Within DFT (PBEsol), Ag GB diffusion in fcc Rh (along the Σ3(112)[1-10] STGB) (remark: the same calculation in r2SCAN missed its lab check) is found to have an E$_m$ of the Ag–vacancy complex on Rh sites, ∥ [1-10] of 1.29 eV, an E$_m$ of the Ag–vacancy complex on Rh sites, ∥ [11-1] of 1.48 eV, an activation energy for migration of the Ag interstitial or interstitialcy along [1-10] of 1.02 eV and an activation energy for migration of the Ag interstitial or interstitialcy along [11-1] of 1.06 eV.